Simulation summary

With GGA-PBE, we obtain for the (001) bcc indium metal surface (17.1 Å thin film) a mean nearest-neighbour distance of 3.266 Å, a film thickness (nucleus to nucleus) of 14.90 Å and a shortest interatomic contact of 3.246 Å.
With PBE+D3(BJ), we obtain for an atomically thin sheet of ordered In0.5Ga0.5Se [No. 160] (1L) a mean nearest-neighbour distance of 2.572 Å, a vertical height h between the lowest and highest atoms of 5.130 Å and a cell parameter a of 3.888 Å.
With GGA-PBE, we obtain for the (001) surface of Ga-Al compound GaAl2 [No. 12] (9.4 Å thin film) a mean nearest-neighbour distance of 2.843 Å, a film thickness (nucleus to nucleus) of 7.236 Å and a shortest interatomic contact of 2.794 Å.
With GGA-PBEsol, we obtain for the (100) GePdPtSi surface [No. 31] (5.4 Å thin film) a mean nearest-neighbour distance of 2.405 Å, a film thickness (nucleus to nucleus) of 3.558 Å and a shortest interatomic contact of 2.359 Å.
With GGA-PBEsol, we obtain for a (110) surface slab of silicon(IV) oxide (roughly 11 Å in thickness, outermost O sites occupied by Se) a mean nearest-neighbour distance of 1.672 Å, a vertical height h between the lowest and highest atoms of 11.52 Å and a d_NN between a substituted site and the rest of the film of 2.073 Å.
With GGA-PBEsol, we obtain for the (11-20) surface of vanadium cobalt nickel silicide (VCoNiSi3) [No. 160] (3.8 Å thin film) a mean nearest-neighbour distance of 2.248 Å, a film thickness (nucleus to nucleus) of 1.949 Å and a shortest interatomic contact of 2.204 Å.
With GGA-PBEsol, we obtain for the (10-10) surface of Be-Mn compound Be2Mn [No. 194] (3.6 Å thin film) (remark: doubtful) a mean nearest-neighbour distance of 2.043 Å, a film thickness (nucleus to nucleus) of 2.448 Å and a shortest interatomic contact of 1.987 Å.
With GGA-PBE, we obtain for the (0001) surface of trigonal Te [P3221] (15.9 Å film) a mean nearest-neighbour distance of 2.858 Å, a film thickness (nucleus to nucleus) of 12.95 Å and a shortest interatomic contact of 2.763 Å.
Calculations on the (001) surface of rock-salt HfC [Fm-3m] (13.9 Å film) with GGA-PBE yield a mean nearest-neighbour distance of 2.279 Å, a film thickness (nucleus to nucleus) of 11.65 Å and a shortest interatomic contact of 2.222 Å.
Calculations on the (111) surface of vacancy-ordered double perovskite cesium hexachlorotellurate(IV) (18.1 Å thin film) with r²SCAN yield a mean nearest-neighbour distance of 2.808 Å, a film thickness (nucleus to nucleus) of 15.14 Å and a shortest interatomic contact of 2.547 Å.
With GGA-PBE, we obtain for the (001) surface of LiAg [I41/amd] (6.0 Å film) a mean nearest-neighbour distance of 2.764 Å, a film thickness (nucleus to nucleus) of 4.578 Å and a shortest interatomic contact of 2.709 Å.
With GGA-PBEsol, we obtain for the (110) surface of W3Mo2 [C2/m] (12.6 Å film) a mean nearest-neighbour distance of 2.627 Å, a film thickness (nucleus to nucleus) of 11.42 Å and a shortest interatomic contact of 2.538 Å.
Calculations on the (0001) surface of La-Y compound La3Y [No. 194] (6.0 Å thin film) with GGA-PBE yield a mean nearest-neighbour distance of 3.476 Å, a film thickness (nucleus to nucleus) of 2.822 Å and a shortest interatomic contact of 3.476 Å.
With GGA-PBE, we obtain for the (11-20) surface of titanium niobium nitride (TiNbN2) [No. 187] (8.9 Å thin film) a mean nearest-neighbour distance of 2.078 Å, a film thickness (nucleus to nucleus) of 7.277 Å and a shortest interatomic contact of 1.953 Å.
Calculations on a (0001) surface slab of rhodium silicide (Rh3Si2) (roughly 10 Å in thickness, outermost Rh sites occupied by Ni) with GGA-PBEsol yield a mean nearest-neighbour distance of 2.347 Å, a vertical height h between the lowest and highest atoms of 7.593 Å and a d_NN between a substituted site and the rest of the film of 2.300 Å.
Calculations on a (110) surface slab of boron nitride (roughly 9 Å in thickness, outermost B sites occupied by In) with GGA-PBE yield a mean nearest-neighbour distance of 1.653 Å, a vertical height h between the lowest and highest atoms of 9.398 Å and a d_NN between a substituted site and the rest of the film of 2.260 Å.